With DFT-PBEsol, we obtain for SrPd2BiP (Fmm2) a lattice constant a of 6.255 Å, a unit-cell parameter b of 6.267 Å, a unit-cell edge length c of 10.85 Å, a ρ$_{calc}$ of 8.439 g/cc, an average nearest-neighbour interatomic distance of 2.649 Å and a mean nearest-neighbour (NN) distance of bismuth for a coordination number of 5 of 2.784 Å.
Calculations on ordered PtS$_{0.5}$Se$_{1.5}$ (P2/m) with PBE+D3(BJ) yield a lattice constant a of 6.447 Å, a unit-cell parameter b of 3.721 Å, a unit-cell edge length c of 9.598 Å, a ρ$_{calc}$ of 9.508 g/cc, an average nearest-neighbour interatomic distance of 2.466 Å and a lattice parameter β (conventional cell) of 90.45 deg.
Calculations on CoNiCu$_{2}$ (Pmm2) with DFT-PBE yield a lattice constant a of 2.517 Å, a unit-cell parameter b of 3.557 Å, a unit-cell edge length c of 10.19 Å, a ρ$_{calc}$ of 8.912 g/cc, an average nearest-neighbour interatomic distance of 2.485 Å and a mean nearest-neighbour (NN) distance of copper for a coordination number of 12 of 2.538 Å.
Calculations on Zn substituting for Ga (site 1 of 2) in In2GaP3 (P3m1) (1 in 6) with DFT-PBEsol yield a lattice constant a of 4.046 Å, a unit-cell edge length c of 19.86 Å, an average bond length at the dopant site (4 nearest neighbors) of 2.406 Å and a relative change in mean atomic volume of -0.349 %.
Calculations on a 2D form of Bi$_{2}$Se$_{2}$Te with DFT-PBE yield a lattice constant a of 4.267 Å and a distance between the outermost atomic planes of 7.301 Å.
With DFT-r2SCAN, we obtain for a titanium dopant on a niobium site in HfNbC$_{2}$ (R$\bar{3}$m) (1/7 substitution) a lattice constant a of 3.209 Å, a unit-cell edge length c of 15.77 Å, an average bond length at the dopant site (6 nearest neighbors) of 2.236 Å and a relative change in mean atomic volume of -0.520 %.
With DFT-PBE, we obtain for In$_{2}$GaAs$_{3}$ (P3m1) a lattice constant a of 4.272 Å and a unit-cell edge length c of 20.96 Å.
With DFT-r2SCAN, we obtain for Sn substituting for Al in Ga2AlAs2Sb (P3m1) (1 in 4) a lattice constant a of 4.174 Å, a unit-cell edge length c of 10.16 Å, an average bond length at the dopant site (4 nearest neighbors) of 2.730 Å and a relative change in mean atomic volume of 3.051 %.